{"compound": "CGaZr₂ MAX phase", "system": "dilute solid solution of vanadium", "method": "r2SCAN", "enthalpy of solution of V substituting for Zr [eV]": 0.09, "ΔH_sol(V on Zr site) at saturation [eV]": 0.57, "ΔV per V-for-Zr substitution [Å3]": -9.3}